- intermetallic La2InGa2 (Cmmm, no. 65): isotropic Eliashberg theory in r²SCAN superconducting temperature by isotropic Eliashberg theory in r2SCAN, with any correction for spin-orbit coupling 1.1 K
- NiCu3 (Pm-3m): isotropic Eliashberg theory in r²SCAN superconducting temperature by isotropic Eliashberg theory in r2SCAN, with any correction for spin-orbit coupling 0.0 K
- indium telluride In5Te6 (R-3m, no. 166), spin-orbit: if heavy: Eliashberg theory (on r²SCAN's linear response, with PBEsol's spin-orbit correction) superconducting temperature by isotropic Eliashberg theory in r2SCAN, with any correction for spin-orbit coupling 2.3 K, superconducting temperature by anisotropic Eliashberg theory in r2SCAN, with any correction for spin-orbit coupling 2.4 K, electron-phonon coupling λ 0.82, logarithmic mean energy of the phonons that couple 5.6 meV, Sommerfeld coefficient γ in r2SCAN, with any correction for spin-orbit coupling 13.57 mJ/(mol K²), London penetration depth without defects in r2SCAN, with any correction for spin-orbit coupling 67 nm
- intermetallic TiNi3Al2 (P-3m1, no. 164), spin-orbit: if heavy: isotropic Eliashberg theory in r²SCAN superconducting temperature by isotropic Eliashberg theory in r2SCAN, with any correction for spin-orbit coupling 0.0 K
- Zr2BS MAX phase: isotropic Eliashberg theory in r²SCAN superconducting temperature by isotropic Eliashberg theory in r2SCAN, with any correction for spin-orbit coupling 0.3 K
- intermetallic KNi2Ga9 (P-62m, no. 189), spin-orbit: if heavy: isotropic Eliashberg theory in r²SCAN superconducting temperature by isotropic Eliashberg theory in r2SCAN, with any correction for spin-orbit coupling 1.1 K
- intermetallic Ca5Cu2 (C2/c, no. 15): isotropic Eliashberg theory in r²SCAN superconducting temperature by isotropic Eliashberg theory in r2SCAN, with any correction for spin-orbit coupling 0.0 K
- Sc3Zn3N (Fd-3m): isotropic Eliashberg theory in r²SCAN superconducting temperature by isotropic Eliashberg theory in r2SCAN, with any correction for spin-orbit coupling 0.0 K
- tungsten boride W3B2 (I4_1/amd, no. 141), spin-orbit: if heavy: Eliashberg theory (on r²SCAN's linear response, with PBEsol's spin-orbit correction) superconducting temperature by isotropic Eliashberg theory in r2SCAN, with any correction for spin-orbit coupling 8.8 K, superconducting temperature by anisotropic Eliashberg theory in r2SCAN, with any correction for spin-orbit coupling 9.3 K, electron-phonon coupling λ 0.84, logarithmic mean energy of the phonons that couple 19.1 meV, Sommerfeld coefficient γ in r2SCAN, with any correction for spin-orbit coupling 10.85 mJ/(mol K²), London penetration depth without defects in r2SCAN, with any correction for spin-orbit coupling 45 nm
- Sc5SiS4 (I4/m, no. 87): isotropic Eliashberg theory in r²SCAN superconducting temperature by isotropic Eliashberg theory in r2SCAN, with any correction for spin-orbit coupling 0.2 K
- zirconium titanium nitride Zr2TiN (Immm, no. 71): isotropic Eliashberg theory in r²SCAN superconducting temperature by isotropic Eliashberg theory in r2SCAN, with any correction for spin-orbit coupling 0.2 K
- scandium nickel silicide Sc3NiSi3 (C2/m, no. 12): isotropic Eliashberg theory in r²SCAN superconducting temperature by isotropic Eliashberg theory in r2SCAN, with any correction for spin-orbit coupling 0.0 K
- intermetallic Ni5Al6 (P-3m1, no. 164), spin-orbit: if heavy: isotropic Eliashberg theory in r²SCAN superconducting temperature by isotropic Eliashberg theory in r2SCAN, with any correction for spin-orbit coupling 0.0 K
- intermetallic Ba2MgIn3 (Cm, no. 8): isotropic Eliashberg theory in r²SCAN superconducting temperature by isotropic Eliashberg theory in r2SCAN, with any correction for spin-orbit coupling 0.1 K
- lanthanum palladium silicide LaPdSi2 (Cmcm, no. 63): isotropic Eliashberg theory in r²SCAN superconducting temperature by isotropic Eliashberg theory in r2SCAN, with any correction for spin-orbit coupling 0.6 K
- intermetallic MoCuZn2 (P4/mmm, no. 123), spin-orbit: if heavy: isotropic Eliashberg theory in r²SCAN superconducting temperature by isotropic Eliashberg theory in r2SCAN, with any correction for spin-orbit coupling 0.0 K